DFT (PBEsol) run on rhombohedral cerium hafnium nitride (CeHf6N9) (R-3) finished: atomic volume = 13.8 Å³/atom
DFT (r2SCAN) run on triclinic lanthanum iridium tantalum oxide (La2IrTa3O12) (P-1), (-111) facet finished: surface energy σ = 0.90 J m-2
G0W0 with spin-orbit coupling run on triclinic Ca15Ge8SiO32 (P1) finished: calculated band-gap energy = 4.87 eV
DFT (r2SCAN) run on YB2C2 (P4/mbm), (112) surface finished: electron work function = 2.59 eV
DFT (r2SCAN) run on triclinic Ba6V12O35(O2) (P1) finished: volumetric mass density = 3.94 g/cc, energy above the lowest-energy combination of other phases = 24 meV per atom, E_coh per atom = 5.92 eV/atom
r2SCAN+U run on rhombohedral FeAsO3 (R-3) finished: formation energy from the elements = -1.50 eV/atom
DFT (r2SCAN) run on hexagonal intermetallic Li2Ga (P6/mmm) finished: shear modulus G = 34 GPa, Young's modulus of elasticity = 77 GPa
DFT (r2SCAN) run on Li3VO4 (Pmn21) finished: hole self-trapping energy = 0.62 eV, position of the hole polaron level relative to the valence band edge = 1.79 eV
DFT (r2SCAN) run on triclinic intermetallic MnGa2 (P-1) finished: net magnetic moment μ = 0.00 μ_B/atom
DFT (r2SCAN) run on DyHf15C16 (Im-3m) finished: volumetric mass density = 12.41 g/cc, energy above the lowest-energy combination of other phases = 27 meV per atom, electronic density of states at the Fermi level N(EF) = 0.13 per eV per atom
r2SCANh run on monoclinic RaZn7Sc15GaO32 (Cm) finished: atomic volume = 12.1 Å³/atom
DFT (r2SCAN) run on trigonal intermetallic RbFe12Co14Ga4 (P3m1) finished: volumetric mass density = 7.44 g/cc, energy above the lowest-energy combination of other phases = 53 meV per atom, E_coh per atom = 4.51 eV/atom, electronic density of states at the Fermi level N(EF) = 0.31 per eV per atom
HSEsol run on orthorhombic Si2(CN2)N2 (Aea2) finished: formation energy from the elements = -0.77 eV/atom
DFT (r2SCAN) run on tetragonal ordered Zr0.5Ti0.5N (P4/mmm) finished: elongation of the Wulff shape = 1.08, equilibrium morphology flatness = 1, average surface energy γ_avg of the Wulff particle = 1.49 J m-2, 5 nm particle formation energy = -1.709 eV/atom, ECS sphericity = 0.81
DFT (r2SCAN) run on V4Re (I4/m) finished: volumetric mass density = 9.63 g/cc, energy above the lowest-energy combination of other phases = 13 meV per atom, E_coh per atom = 5.49 eV/atom, electronic density of states at the Fermi level N(EF) = 1.09 per eV per atom
DFT (r2SCAN) run on Ga2Cr5S8 (C2/m) finished: formation energy from the elements = -0.86 eV/atom